First-principles data

According to LAK on r2SCAN geometries, an O atom (bonded to 2 Ga and 1 Zn; 3.90 Å from the defect) at interstitial H (charge +1; as a hydroxyl; nearest metals Ga at 2.4 Å, Ga at 2.5 Å, Zn at 2.8 Å, Zn at 2.8 Å and Ga at 3.0 Å) in amorphous Ga-Zn oxide (Ga:Zn = 1:1) (remark: such values missed their lab check; a learned potential made the glass) has a quadrupole coupling C_Q of ¹⁷O of 3.79 MHz.

According to LAK on r2SCAN geometries, an O atom (bonded to 2 In and 2 Zn; to 1 In and 3 Zn without the defect; 3.61 Å from the defect) at interstitial H (charge +1; as a hydroxyl; nearest metals Zn at 2.4 Å, Zn at 2.4 Å, Zn at 2.5 Å, Zn at 2.5 Å and In at 3.0 Å) in a-InZnO (In:Zn = 1:3) (remark: such values missed their lab check; a learned potential made the glass; includes a lasting rearrangement of the glass) has a quadrupole coupling C_Q of ¹⁷O of 4.46 MHz.

According to HISS, a missing oxygen atom with 2 added hydrogen atoms near the GaN(0001)/Al2O3 interface (Al2O3/GaN interface #1 (Ga-polar, (0001)), 1.1 Å on the amorphous Al2O3 side) (remark: one site in one model; a metastable level in HSE06; the same calculation in HSE06 missed its lab check) has a transition level above valence band of GaN (+2/+1) of 3.80 eV and a transition level above valence band of GaN (+1/0) of 1.68 eV.

According to PBEsol on HSE06 geometries, the complex formed by a substitutional Hf impurity at the Zr site and a substitutional Y impurity at the Zr site in m-zirconium(IV) oxide (charge +1, spin 1, about C1 symmetry, nucleus: O with 3 Zr at 2.09 to 2.40 Å and 1 O at 2.26 Å, 2.68 Å from the atom with the most spin) has an isotropic ¹⁷O hyperfine coupling a of -22.2 MHz, an axial ¹⁷O hyperfine coupling b (A∥ = a + 2b) of -26.8 MHz, a quadrupole coupling eQVzz/h of ¹⁷O of -5.51 MHz and a net spin on the atom (in its Voronoi cell) of 0.496 electrons.

According to r2SCAN+rVV10, a C atom (in C2H6Al; bonded to 3 H and Al; one of 2 alike) of reacted AlMe3 (split into C2H6Al (on Si) and CH3 (on Si)) on unpassivated Si(111) surface in the 2×2 adatom–rest-atom structure (surface coverage 0.65 nm⁻²) (remark: the real surface's full reconstruction is left out; other products may be lower) has a shortest bond length C-H of 1.09 Å, a longest bond length C-H of 1.10 Å, a bond length C-Al of 1.97 Å and a height above the adsorbate-free surface's top heavy atom of 2.1 Å.

According to HSE06, a substitutional Hf impurity at the Ga site in 3C-gallium monophosphide (charge 0, spin 1/2, about D2 symmetry, nucleus: Hf with 4 P at 2.49 Å, part of the defect and with the most spin) has a net spin on the atom (in its Voronoi cell) of 0.576 electrons, a net s spin on the atom (in its PAW sphere) of 0.003 electrons, a net p spin on the atom (in its PAW sphere) of 0.003 electrons and a net d spin on the atom (in its PAW sphere) of 0.414 electrons.

At the HSE06 level, the complex formed by a substitutional Ca impurity at the Al site and a substitutional Zr impurity at the Al site in wurtzite aluminium nitride (charge +1, spin 1/2, about C1 symmetry, nucleus: Al with 4 N at 1.86 to 1.94 Å, 1.94 Å from the atom with the most spin) (remark: the isotropic part lacks core polarization) shows a principal ²⁷Al hyperfine value (smallest in size) of -18.8 MHz, a principal ²⁷Al hyperfine value (middle in size) of -21.0 MHz and a principal ²⁷Al hyperfine value (largest in size) of -21.9 MHz.

At the r2SCAN+rVV10 level, the reaction PH3(g) → PH2* + H* (dissociative adsorption; PH2 goes to the Ga atom and H to the P atom) at two bonded surface atoms (bare Ga and bare P) on clean GaAs (110) (1.35 nm² supercell) shows a Bader charge of the reacting Ga atom at the transition state of 0.79 e and a Bader charge of the reacting H atom at the transition state of 0.04 e.